| Crystal | Symmetry | Functional | Density [g cm⁻³] | Energy of cohesion [eV per atom] | Fermi-level density of states [per eV per atom] |
|---|---|---|---|---|---|
| GeRhY | Pnma | DFT-r2SCAN | 7.82 | 5.53 | 0.40 |